{"formula": "reaction of SiF3CH3 with HF to form SiF4 and CH4 in the gas phase", "xc": "transition-state theory with Eckart tunneling on PW6B95-D3(BJ)//ωB97X-D3(BJ)", "remark": "the same calculation in ωB97M-V missed its lab check on rates", "decadic logarithm of the reaction rate constant in cm³ per molecule per second at 100 °C in the high-pressure limit": -33.6, "decadic logarithm of the reaction rate constant in cm³ per molecule per second at 200 °C in the high-pressure limit": -29.4, "decadic logarithm of the reaction rate constant in cm³ per molecule per second at 300 °C in the high-pressure limit": -26.6, "decadic logarithm of the reaction rate constant in cm³ per molecule per second at 400 °C in the high-pressure limit": -24.6}
{"formula": "CMo", "sg": "P-6m2", "case": "potassium diffusion by exchange with a vacancy, on the Mo sublattice, in a pair with one Mo vacancy", "xc": "PBEsol on r2SCAN geometries", "remark": "not checked against measurements; the host rearranges differently round the pair and the lone vacancy", "solute–vacancy binding energy (positive = attractive) [eV]": 3.30}
{"formula": "3C-SiC", "sg": "F-43m", "case": "Ag on Si's site, 3C polytype, charge -1, spin 1, about C3v symmetry, nucleus: C with 3 Si at 1.82 to 1.84 Å and 1 Ag at 2.15 Å, with the most spin, mean of 3 alike", "xc": "HSE", "smallest-magnitude principal value of the ¹³C hyperfine tensor [MHz]": 4.53, "intermediate-magnitude principal value of the ¹³C hyperfine tensor [MHz]": 6.82, "principal ¹³C hyperfine coupling constant of largest magnitude [MHz]": 57.5, "part of the ¹³C hyperfine constant a_iso due to core-electron spin polarization [MHz]": -21.1}
{"formula": "zircon-type HfO4Si", "case": "Pd_i, lowest-energy state along the hop path", "xc": "GGA-PBEsol", "remark": "not checked against measurements", "V_rel (q = 0) [Å3]": 10.0}
{"formula": "bimolecular gas-phase exchange RuH2Cl2 + SiH4 → RuH3Cl + SiH3Cl", "xc": "ωB97X-D3(BJ)", "remark": "a species has a lower, rearranged form; a species is a high-lying singlet, not what would really form", "ΔS_rxn at 298 K and 1 bar [J/(mol K)]": 8.7, "ΣZPE(products) − ΣZPE(reactants) [kJ mol⁻¹]": 3.4}
{"formula": "ZrO2 in the tetragonal P42/nmc phase with 6.25% zinc and 6.25% molybdenum substitution on the cation sublattice", "case": "relaxed lattice parameters and positions (zero stress), one Zr28Zn2Mo2O64 SQS, no configurational averaging", "xc": "r²SCAN", "remark": "not checked against measurements; the tetragonal cell is distorted, and is tetragonal only on average", "theoretical E_gap (counting any defect levels) [eV]": 2.40}
{"formula": "SiH2I2* dissociation into SiH2I* and I* on Si-terminated Mo3Si(110) with 8.9 preadsorbed Cl atoms per nm²", "case": "periodic surface cell of 1.35 square nanometres", "xc": "r2SCAN+rVV10//rev-vdW-DF2", "remark": "the same calculation in rev-vdW-DF2 missed its lab check on clean surfaces' barriers; it may split as it lands; the layer rearranges into a higher form than its reference, and a lower one may exist", "ETS − EIS, with the adsorbed reactant as initial state [eV]": 3.19}
{"formula": "a-InGaZnO (In:Ga:Zn = 2:1:2)", "case": "O atom (bonded to 2 In and 1 Ga; 2.74 Å from the defect) at an O vacancy with one H 3.5 Å away (charge -1; as H on metal; the missing O was bonded to 1 In, 1 Ga and 1 Zn; the metals nearest to the vacant site are Zn at 1.7 Å, In at 1.9 Å, In at 2.4 Å, Zn at 3.3 Å and In at 3.4 Å)", "xc": "r²SCAN", "remark": "not checked against measurements; a learned potential made the glass; it may ionize in a larger cell; metals trap two of the electrons, and in HSE06 such forms are almost never as stable as charge +1; without the cell's charged background, about 0.2 eV higher per unit of positive charge; with the core hole its sign may differ", "O 1s XPS binding energy shift (initial-state approximation) referenced to the mean of all O sites in the defect-free film [eV]": -0.08, "initial-state oxygen 1s core-electron binding energy minus that of the same atom without the defect [eV]": -0.06}
{"formula": "Ge(111), with one H on each top Ge atom", "case": "etch step (*Ge)SiH3 + HF(g) + H2O(g) → *GeH + H2O(g) + SiH3F(g) (HF breaking the last Si-Ge back bond, with H2O as the proton's relay), 1.25 nm² cell", "xc": "transition-state theory on HSE06-D3(BJ)//r2SCAN+rVV10", "remark": "r2SCAN+rVV10 missed its lab check on barriers", "log10 of the elementary-step rate constant in s⁻¹ from the adsorbed state at T = 25 °C": -7.9, "log10 of the elementary-step rate constant in s⁻¹ from the adsorbed state at T = 250 °C": -0.4, "log10 of the elementary-step rate constant in s⁻¹ from the adsorbed state at T = 600 °C": 3.6}
{"formula": "Al0.25Ga0.75N coherently grown on (0001)-oriented GaN", "case": "Ga atom (bonded to 4 N at 1.92 to 1.95 Å; 3.8 Å from the defect's centre; 6.2 Å into the GaN from the interface at the Ga face (0001) of GaN) at interstitial H (charge -1; 2.9 Å into the GaN from the interface at the Ga face (0001) of GaN) in a stack", "xc": "r2SCAN ΔSCF on HSE06 geometries", "remark": "atoms' shifts narrowly missed their lab check; one small model of the interface; the alloy is an ordered stand-in", "Ga 2p XPS chemical shift relative to the average binding energy inside defect-free GaN [eV]": -0.44}
{"formula": "aqueous [Pt(C2O4)(OH)(H2O)]⁻ ion", "case": "square planar, singlet, ligand bound by 2 carboxyl O; ligand, in any protonation state: oxalate", "xc": "ωB97M-V/SMD//B3LYP-D4 with no outer waters", "lowest platinum–carboxyl oxygen Wiberg bond order": 0.33, "maximum Pt–O(carboxyl) Wiberg bond index (WBI)": 0.42, "WBO(Pt–OH)": 0.50, "Wiberg bond index (WBI) of the Pt–water bond": 0.32}
{"formula": "second transition state in the aqueous cleavage of the Si-H bond of Si(CH3)3-H (a cluster model of hydrogen-rich SiC or SiCO) by OH⁻", "case": "3 further explicit waters, etchant at 1 mol/L, associative path; at this point: Si-H breaks", "xc": "ωB97M-V/SMD//B3LYP-D4", "WBI of the Si–H bond to the leaving group": 0.21, "partial charge on the central Si from IAO population analysis [e]": 1.47, "IAO charge q(H) of the leaving atom [e]": -0.47}
{"formula": "rutile GeO2", "case": "vanadium-on-germanium substitution, charge -1, spin 1, about D2h symmetry, nucleus: O with 3 Ge at 1.87 to 1.92 Å, 3.94 Å from the atom with the most spin, mean of 8 alike", "xc": "HSE", "¹⁷O hyperfine coupling (Axx + Ayy + Azz)/3 [MHz]": -0.49, "A_dip(¹⁷O) (A∥ = A_iso + 2A_dip) [MHz]": -0.18, "¹⁷O quadrupole coupling constant [MHz]": 7.97, "quadrupole asymmetry parameter": 0.05, "∫(ρ↑ − ρ↓) dV over the atom's Voronoi cell [electrons]": 0.001}
{"formula": "fluorinated (-111) facet of m-ZrO2 carrying 18.0 F per square nanometre", "case": "reaction Zr(THF)* + THF(g) → Zr(THF)2* at a top Zr atom (originally bonded to 6 F; already out on the surface, 6.4 Å from its lattice site), for a reconstructed variant of the surface, lateral cell area 1.33 nm²", "xc": "ωB97M-V//r2SCAN+rVV10", "remark": "not checked against measurements; includes a rearrangement of the surface; the last uptake includes an O atom's return to its site; the surface has many rebuilt forms, and lower ones may exist; the surface is metastable, as it has a lower form", "reaction energy for uptake of the ligand [eV]": -1.76}
{"formula": "B on Si's site near the interface of Si3N4 on Si(001)", "case": "9.3 Å into the Si from interface 1", "xc": "HSE", "remark": "one site in one model; shallow levels aren't counted", "thermodynamically stable charge state across the entire band gap of Si [e]": -1}
{"formula": "anatase O2Ti", "sg": "I4_1/amd", "case": "N_O, total spin moment of 1 μB in the +2 charge state and 0 μB in the +1 charge state, with a metastable structure in the +2 charge state", "xc": "HSE", "remark": "one charge is never the lowest (negative U); the host also self-traps holes; such values missed their lab check", "full width at half maximum of the emission band at 0 K for hole capture at charge +1 [eV]": 0.57}
{"formula": "Al3GaP4", "sg": "P-43m", "case": "C_Al, alloy with ordered site occupancies", "xc": "HSE", "remark": "this method missed its lab check", "highest stable charge state [e]": 1, "q_min (lowest stable charge state) [e]": -1}
{"formula": "AlN", "case": "Pd_Al, charge +2, spin 1/2, about Cs symmetry, nucleus: Al with 4 N at 1.86 to 1.94 Å, 3.14 Å from the atom with the most spin, mean of 4 alike", "xc": "HSE", "remark": "the isotropic part lacks core polarization", "isotropic component of the aluminum-27 hyperfine interaction [MHz]": -6.82, "axial part b of the aluminum-27 hyperfine interaction (A∥ = A_iso + 2b) [MHz]": 0.32}
{"formula": "amorphous In-Ga-Zn oxide (In:Ga:Zn = 3:1:1)", "case": "O atom (bonded to 1 In, 1 Ga and 1 Zn; 2.64 Å from the defect) at an O vacancy (charge 0; the missing O was bonded to 1 In and 2 Ga; nearest metals In at 1.5 Å, Ga at 1.6 Å, Ga at 2.4 Å, Zn at 2.7 Å and In at 3.4 Å)", "xc": "r²SCAN", "remark": "not checked against measurements; a learned potential made the glass; with the core hole its sign may differ", "O 1s XPS binding energy shift (initial-state approximation) referenced to the mean of all O sites in the defect-free film [eV]": -0.04, "initial-state oxygen 1s core-electron binding energy minus that of the same atom without the defect [eV]": 0.27}
{"formula": "α-Al2O3", "case": "H_i–Zn_Al pair, overall spin moment 1 μB when the defect charge is +1, 0 μB when it is 0", "xc": "HSE", "remark": "such values missed their lab check", "emission linewidth at 0 K for electron capture by the +1 charge state [eV]": 0.75}
{"formula": "Ru", "sg": "P6_3/mmc", "case": "random substitution of ruthenium by copper, defect-to-lattice-site ratio 3.1:100, frozen ions, orientationally averaged", "xc": "PBEsol + Kubo-Greenwood", "residual electrical resistivity [uOhm cm]": 13.0, "residual resistivity per unit defect concentration [μΩ cm per % of sites]": 4.2}
{"formula": "amorphous In-Ga mixed oxide with a molar In-to-Ga ratio of 2:1", "case": "In atom (bonded to 5 O; 3.74 Å from the defect) at an O vacancy (charge +2; the missing O was bonded to 4 In; nearest metals In at 2.2 Å, In at 2.3 Å, In at 2.3 Å, In at 2.5 Å and In at 3.6 Å)", "xc": "r²SCAN", "remark": "such values missed their lab check, which had only other elements; a learned potential made the glass", "QCC C_Q for In-115 [MHz]": 127, "η (EFG)": 0.75}
{"formula": "N_O in amorphous In-Ga-Zn-O (In:Ga:Zn = 2:2:1)", "case": "on a threefold-coordinated O site with Ga (1.86, 1.92 Å) and In (2.17 Å) neighbors in the pristine host", "xc": "r²SCAN", "remark": "a learned potential made the glass; not checked against measurements, and a related check on crystals missed; the RPA puts such levels lower in energy; one site in one model", "(+/-) thermodynamic transition level below the conduction band edge [eV]": 0.71}
{"formula": "amorphous Si3N4 with 4.3 NH2 and 4.3 NH per nm²", "case": "loss peak (mostly the scissor of NH2 bonded to Si; the higher in wavenumber of 2 such) in the infrared difference spectrum (after less before, reacting groups only, field normal to the surface, 20 cm-1 line width) of the step N-H* + Hf(NMe2)4 → N-Hf(NMe2)3* + HNMe2, 1.2 nm² cell", "xc": "r2SCAN+rVV10", "remark": "such values missed their lab check in r2SCAN+rVV10; one small patch, and a learned potential made the glass; the product may have lower forms", "vibrational frequency in the harmonic approximation [cm-1]": 1568}
{"formula": "cyclo-CCHCH(O)CHCH adsorbed on Ir(100)", "xc": "rev-vdW-DF2", "remark": "this method missed its lab check", "reaction energy to form it from the gases H2O, CH4 and H2 [eV]": 4.90}
{"formula": "(2×1)-reconstructed Si0.5Ge0.5(100) with each dimer atom capped by a single H", "case": "W atom (in F5W; bonded to 5 F, and to Si of the surface) of the adsorbed product of the step Si-H* + WF6 → Si-WF5* + HF, coverage 0.82 × 10¹⁴ cm⁻²", "xc": "PBEsol ΔSCF on r2SCAN+rVV10 geometries", "remark": "not checked against measurements; one random arrangement of the alloy; the product may have lower forms; less sure, as electrons probably drifted into a level that the hole pulls down; less sure for a transition metal in a compound", "W 4f7/2 XPS peak shift in binding energy, referenced to W with 6 bonded F neighbours in WF6 vapour [eV]": -5.60}
{"formula": "bare (110)-oriented Mo", "case": "band of the C-H stretch of CH3 bonded to C (the higher in wavenumber of 2 such; one mode per cell) at the reacting site after the step ZnEt2 → ZnEt* + Et*, slab model with a cell area of 1.1 nm²", "xc": "GGA-PBEsol", "remark": "not checked against measurements; the product may have lower forms", "out-of-plane IR intensity per cell [km/mol]": 6.9}
{"formula": "a-InGaZnO (In:Ga:Zn = 1:4:1)", "case": "O atom (bonded to 1 In and 2 Ga at 1.84 to 2.11 Å), undefected host, quenched structure no. 4", "xc": "r²SCAN", "remark": "such values missed their lab check; a learned potential made the glass", "nuclear quadrupole coupling constant C_Q of ¹⁷O [MHz]": 6.21, "η (EFG)": 0.07}
{"formula": "InAs (F-43m) with Cl on 3.12% of the As sites (5.6×10²⁰ cm⁻³)", "case": "periodic array of neutral dopants, at the undoped r2SCAN+rVV10 lattice, site symmetry mm2, no spin-orbit coupling", "xc": "HSE06 on r2SCAN geometries", "remark": "not checked against measurements; the host is distorted throughout the cell; one dopant per cell can't show mixed charge states", "ratio of free-carrier concentration in the host bands to dopant concentration": 0.00}
{"formula": "reactant complex of the gas-phase abstraction Ru(chd)(CO)3 + O → Ru(cyclo[CH2CHCHCHCHCH])(CO)3 + OH", "case": "triplet; chd: 1,3-cyclohexadiene", "xc": "ωB97X-D3(BJ)", "ΔS(298 K, 1 bar) relative to separated reactants [J/(mol K)]": -96.1, "Ru···O separation in the additional bonding contact between the reactants [Å]": 1.86, "Ru-O Mayer bond order (extra bond between the reactants)": 1.19, "q_Hirshfeld (first reactant fragment) [e]": 0.29, "net spin population on the first reactant fragment": 1.00}
{"formula": "H-terminated Si(100)-(2×1) (one H per dimer atom)", "case": "etch step (*Si)2(*SiH)SiH → the surface without it + SiH2(g) (SiH2 leaving, with its neighbour's H), lateral cell size: 1.18 nm²", "xc": "r2SCAN+rVV10", "remark": "for the first to leave a perfect terrace", "ΔZPE of reaction to the separated products [eV]": -0.23}
{"formula": "SiH2I on Si-terminated tetragonal MoSi2(112) with 2.4 (CH3)3CN nm⁻² preadsorbed", "case": "periodic surface cell of 1.65 square nanometres", "xc": "rev-vdW-DF2", "q_Bader(ads) [e]": -0.24, "adsorption-induced work function shift Δφ [eV]": 0.24, "highest-frequency harmonic mode of the adsorbate [cm-1]": 2114}